compound & symmetry & theory & high-frequency dielectric constant ε$_{∞}$ (r2SCAN) \\
\hline
Sr2B2O5 & P-1 & r2SCAN & 2.69 \\